Computed values

- BaSbO$_3$ (space group R$\bar{3}$, No. 148): DD-r2SCANH with spin-orbit coupling excess of the least direct gap over the band gap by DD-r2SCANH 1.16 eV
- orthorhombic yttrium orthoaluminate: DD-r2SCANH with spin-orbit coupling excess of the least direct gap over the band gap by DD-r2SCANH 0.00 eV
- La$_2$GaN$_3$ (space group C2/c, No. 15): DD-r2SCANH with spin-orbit coupling excess of the least direct gap over the band gap by DD-r2SCANH 0.13 eV
- ZnGeAsP (space group Cc, No. 9): DD-r2SCANH with spin-orbit coupling excess of the least direct gap over the band gap by DD-r2SCANH 0.08 eV
- BeSnP$_2$ (space group P$\bar{4}$m2, No. 115): DD-r2SCANH with spin-orbit coupling excess of the least direct gap over the band gap by DD-r2SCANH 0.88 eV
- antimony trisulfide (space group R$\bar{3}$m, No. 166): DD-r2SCANH with spin-orbit coupling excess of the least direct gap over the band gap by DD-r2SCANH 0.00 eV
- GaRhSe$_3$ (space group R3m, No. 160): DD-r2SCANH with spin-orbit coupling excess of the least direct gap over the band gap by DD-r2SCANH 0.36 eV
- trirutile zinc tantalate: DD-r2SCANH with spin-orbit coupling excess of the least direct gap over the band gap by DD-r2SCANH 0.00 eV